DFT results

With GGA-PBEsol, we obtain for In2CuSn (Pm) (remark: without LO-TO splitting) a maximum zone-center phonon frequency (no LO-TO splitting) of 131 1/cm.

With SevenNet-0 (machine-learned potential), we obtain for MgRuCoSi (F-43m) (remark: without LO-TO splitting) a maximum zone-center phonon frequency (no LO-TO splitting) of 346 1/cm.